## Nb4N5 (No. 87)
r²SCAN results
SC transition temperature (mu star = 0.10): 18 K
SC transition temperature (mu star = 0.16): 14 K

## Hf5Si3 (No. 193)
PBEsol + SOC results
SC transition temperature (mu star = 0.10): 0.00 K
SC transition temperature (mu star = 0.16): 0.00 K

## A15 Mo3Si (Pm-3n)
r²SCAN results
SC transition temperature (mu star = 0.10): 1.6 K
SC transition temperature (mu star = 0.16): 0.29 K

## ullmannite-type PdSbS (P213)
PBEsol + SOC results
SC transition temperature (mu star = 0.10): 0.69 K
SC transition temperature (mu star = 0.16): 0.00 K

## BaRh2Sn2 (No. 139)
r²SCAN results
SC transition temperature (mu star = 0.10): 0.00 K
SC transition temperature (mu star = 0.16): 0.00 K

## Ni2TaAl (Fm-3m)
r²SCAN results
SC transition temperature (mu star = 0.10): 5.2 K
SC transition temperature (mu star = 0.16): 3.2 K

## ScCoC2 (No. 129)
r²SCAN results
SC transition temperature (mu star = 0.10): 0.00 K
SC transition temperature (mu star = 0.16): 0.00 K

## IrAuSn2 (No. 164)
PBEsol + SOC results
SC transition temperature (mu star = 0.10): 0.91 K
SC transition temperature (mu star = 0.16): 0.24 K

## Ta5Sb4 (No. 87)
r²SCAN results
SC transition temperature (mu star = 0.10): 0.26 K
SC transition temperature (mu star = 0.16): 0.00 K

## C40 TaSi2 (P6422)
r²SCAN results
SC transition temperature (mu star = 0.10): 0.72 K
SC transition temperature (mu star = 0.16): 0.00 K

## HfZr2B6 (No. 191)
r²SCAN results
SC transition temperature (mu star = 0.10): 0.00 K
SC transition temperature (mu star = 0.16): 0.00 K

## Y3In5 (No. 63)
r²SCAN results
SC transition temperature (mu star = 0.10): 0.30 K
SC transition temperature (mu star = 0.16): 0.00 K

## NiAs-type palladium monoantimonide
r²SCAN results
SC transition temperature (mu star = 0.10): 1.5 K
SC transition temperature (mu star = 0.16): 0.54 K

## Ru2Al3 (No. 139)
r²SCAN results
SC transition temperature (mu star = 0.10): 0.00 K
SC transition temperature (mu star = 0.16): 0.00 K

## LaRhSn (No. 189)
r²SCAN results
SC transition temperature (mu star = 0.10): 8.6 K
SC transition temperature (mu star = 0.16): 5.8 K

## Pd5ZnS (No. 123)
r²SCAN results
SC transition temperature (mu star = 0.10): 0.00 K
SC transition temperature (mu star = 0.16): 0.00 K